Calculated properties

r²SCAN+rVV10 run on a-SiO2 (4.1 OH/nm²), etch step (*O)SiF3 + H2S(g) → *OH + SiF3(SH)(g) (H2S breaking the last Si-O back bond; once the site has reacted with 2 HF), at the silicon atom originally bound to fluorine at 1.56, 1.57 and 1.57 Å and to oxygen at 1.60 Å, with the 1.60 Å bond being cleaved, 1.45 nm² slab model (remark: not checked against measurements; one patch of a glass that a learned potential made; one site of one small amorphous model; the surface is metastable, as it has a lower form) finished: E_ads = E(surface + reactant) − E(surface) − E(reactant) = -0.42 eV, ΣE(isolated products) − ΣE(isolated reactants) = 0.94 eV, overall reaction energy at the best site identified (reactants and products both separated) = 0.73 eV, final-state energy relative to the separated reactants (products still adsorbed) = 0.39 eV